Computed values

1. Hf2Si2PSe (P4/nmm): r2SCAN shear modulus μ 56 GPa, elastic modulus 130 GPa
2. RbSnF3 (rubidium tin fluoride) (No. 160): r2SCAN+rVV10 computed smallest valence-to-conduction band separation at the same k-point 3.91 eV
3. CoSbO4 (No. 35): r2SCAN+U computed smallest valence-to-conduction band separation at the same k-point 1.36 eV
4. pyrophanite (MnTiO3) (R-3): r2SCAN with spin-orbit coupling in second variation r2SCAN magnetic anisotropy constant K 0.08 MJ/m³, magnetocrystalline anisotropy energy per magnetic atom (r2SCAN) 0.028 meV, r2SCAN orbital moment on the atom with the largest magnetic moment -0.002 μB